Simulation summary

formula & symmetry & system & method & remark & result \\
\hline
In₂Ga₂Te₃S₃ & Cm & - & rev-vdW-DF2 & - & mean atomic volume 27.3 A^3/atom \\
LaYScAlO6 & R3 & -1.5% uniaxial strain along [11-20] & r2SCAN & doubtful & electron band mass 3.24 m_e \\
CsCdCoH₆ & P312 & - & rSCAN & doubtful: it includes the strain energy of another functional's geometry & E_form -0.13 eV atom⁻¹ \\
PtCo2Pd & P3m1 & - & PBEsol+DMFT & - & computed electronic band gap 0.00 eV \\